Computed values

| Compound | Space group | Theory | Remark | Result |
|---|---|---|---|---|
| ordered Cs0.75Rb0.25I | Cmmm | DFT (r2SCAN) | - | mass density 3.614 g cm⁻³; nearest-neighbor distance averaged over all atoms 3.811 Å; cell parameter a 10.89 Å; b lattice parameter 15.39 Å; cell parameter along the c axis 5.438 Å; average nearest-neighbor distance at the 6-coordinate I site 3.848 Å |
| LaIn2BiTe2S2 | P2/m | DFT-PBEsol | - | incompressibility 34 GPa |
| TeOF2 | Pca2_1 | r2SCAN+D3(BJ) | - | frequency of the lowest Γ-point optical mode (negative values denote imaginary frequencies) 28.21 cm⁻¹ |
| WNb2Rh3 | P4/mmm | hybrid DFT (HSE06) | - | calculated bandgap 0.0 eV |
| TiCoIrSn | I-4m2 | SevenNet-0 (machine-learned potential) | doubtful: it relaxed to a cell whose proportions differ from the given one's by over 8% | cell volume per atom 15 Å³ per atom |
| cubic ZrO2 | Fm-3m | hybrid DFT (HSE06) | - | frequency of the lowest Γ-point optical mode (negative values denote imaginary frequencies) 255.1 cm⁻¹ |
| WCuAl | Fmmm | DFT-PBEsol | without LO-TO splitting | highest Γ-point phonon frequency 368 cm⁻¹ |
| Sr8IrRu3 | Pm-3m | hybrid DFT (HSE06) | - | near-Fermi-level density of states (DOS, window half-width ≈ 0.4 eV) 0.435 states/eV per atom; arithmetic mean of the Voigt and Reuss shear moduli 14.75 GPa; Hill-averaged Young's modulus 38.87 GPa; maximum zone-centre vibrational frequency of the computational cell 158.1 cm⁻¹; isotropic Poisson ratio (VRH) 0.317; longitudinal sound speed in the polycrystalline material 3.235 km s⁻¹ |